Calculated properties

Task: estimate the LAK + Landauer transport result for the Σ3 (55-1)/(117)[1-10] asymmetric tilt grain boundary in fcc Ag (remark: the same calculation in r2SCAN missed its lab check; a lower structure may exist).
Answer: Sharvin-corrected specific resistance 0.0998 fΩ m², ⟨R⟩ for electrons impinging from the (55$\bar{1}$) grain 10.1 %, ⟨R⟩ for electrons impinging from the (117) grain 6.12 % and Landauer conductance per unit area 0.8118 ×10¹⁵ S/m²

Task: estimate the LAK on r2SCAN geometries result for an O atom (bonded to 3 In and 1 Zn at 1.92 to 2.44 Å) in amorphous In-Ga-Zn-O (In:Ga:Zn = 3:1:1) (defect-free, quenched sample 1) (remark: such values missed their lab check; a learned potential made the glass).
Answer: ¹⁷O NMR quadrupolar coupling parameter C_Q 2.81 MHz

Q: What does r2SCAN+rVV10 give for the reaction HfI* + F* + SiI4(g) → HfI2* + SiFI3(g) at a top Hf atom (originally bonded to 6 F) on amorphous HfF$_{4}$ model (1.39 nm² cell) (remark: not checked against measurements; one site of one small amorphous model)?
A: The ligand-uptake reaction energy is -0.12 eV.

Task: estimate the transition-state theory on HSE06-D3(BJ)//r2SCAN+rVV10 result for bis(2,4-dimethylpentadienyl)ruthenium adsorbed on a full inhibitor layer of (dimethylamino)trimethylsilane (bound by SiMe3(NMe2) + H* → SiC3H9* + C2H7N; 0.7 per nm²) on methylated amorphous SiO2 (a model of SiOCH), with 2.8 Si-CH3 and 1.4 OH per nm² (1.45 nm² cell, gas at 10 Pa) (remark: not checked against measurements; one patch of a glass that a learned potential made; the slab may have a lower form; with estimated vibrations).
Answer: log10 of the equilibrium site occupancy (fraction of sites) by the intact molecule at 250 °C, neglecting reactions -8.7